| Crystal | Symmetry | System | Method | Remark | Result |
|---|---|---|---|---|---|
| La2AgPb | No. 225 | - | AM05 | - | formation energy -0.43 eV atom⁻¹ |
| ZrTiIr4Cu2 | P4/mmm | 2 + 2 superlattice | DFT (r2SCAN) | - | formation energy -0.59 eV atom⁻¹ |
| Al2SnBi2 | No. 139 | - | vdW-DF-cx | - | formation energy 0.17 eV atom⁻¹ |
| TaNbFe4Pt2 | P4/mmm | 2 + 2 superlattice | DFT (PBEsol) | - | electronic density of states near the Fermi level (within about 0.4 eV) 0.886 states/eV per atom; spin polarization near the Fermi level -51.38 %; maximum atom-resolved spin moment 1.696 μB; magnetocrystalline anisotropy energy (positive for an easy axis) 0.491 meV/atom; volumetric magnetocrystalline anisotropy Kmc (positive for easy axis, negative for easy plane) 5.929 MJ/m³; mL (most magnetic element) 0.045 μB |
| NdPt2SiGe | No. 107 | superlattice with 1/1 periodicity | PBEsol+SOC | - | net magnetic moment μ 0.68 μB/atom |
| MgZn3Hg2TeSSe4 | Cm | 2 + 2 superlattice | DFT (r2SCAN) | - | harmonic average of the effective mass of holes over crystal directions 0.286 m_0 |
| CoCuAuNi2 | No. 99 | superlattice with 1/1 periodicity | DFT (PBEsol) | - | electronic density of states near the Fermi level (within about 0.4 eV) 1.130 states/eV per atom; spin polarization near the Fermi level -48.54 %; maximum atom-resolved spin moment 1.791 μB |
| Nb2CrRh | No. 123 | - | DFT (PBEsol) | - | volume per atom 14.9 A^3/atom |
| BaSrAu2P2 | No. 119 | superlattice with 1/1 periodicity | DFT (r2SCAN) | - | ρ 7.687 g cm⁻³; average nearest-neighbor distance 2.722 Å; lattice parameter a 4.408 Å; unit-cell parameter c 15.14 Å; average distance d_avg from Sr to the 12 nearest atoms 3.301 Å; average distance d_avg from Ba to the 12 nearest atoms 3.418 Å |
| Pb3NBi | No. 194 | - | DFT-LDA | doubtful: it includes the strain energy of another functional's geometry | formation energy 0.20 eV atom⁻¹ |
| Cu3AsSe4 | No. 215 | - | DFT (PBEsol) | - | electronic density of states near the Fermi level (within about 0.4 eV) 0.463 states/eV per atom |
| YScAu2Cd2 | P4/mmm | 1 + 1 superlattice | LAK | doubtful: it includes the strain energy of another functional's geometry | formation energy -0.49 eV atom⁻¹ |